formula  method  magnetic moment per atom [μ_B/atom]
chalcopyrite copper aluminum selenide  r2SCANh  0.00